| Crystal | Space group | Theory | Result |
|---|---|---|---|
| PaFeSn | F-43m, No. 216 | r²SCAN | E_f -0.1 eV/atom |
| Sr5In4 | C2/m, No. 12 | r²SCAN | calculated density 4.41 g/cm³; E_hull (compound itself excluded from the hull) 35 meV atom⁻¹; cohesive energy of the solid 2.55 eV/atom; DOS at the Fermi level 0.72 per eV per atom |
| CaY3ZnInSe8 | Pmc21 | r²SCAN+rVV10 | magnetic moment per atom 0.0 μB per atom |
| Ni23OsSi8 | P4/mmm, No. 123 | r²SCAN | E_f -0.4 eV/atom |
| Ca2Mg2RuO2 | I4/mmm, No. 139 | r²SCAN+rVV10 | calculated bandgap 0.0 eV |
| Ca2In2O5 | Cc, No. 9 | r²SCAN | V/N 14 Å3/atom |
| Ir2B | Pnnm, No. 58 | r²SCAN | magnetic moment per atom 0.0 μB per atom |
| KMnZnAs2 | I-4m2, No. 119 | r²SCAN | calculated bandgap 0.0 eV |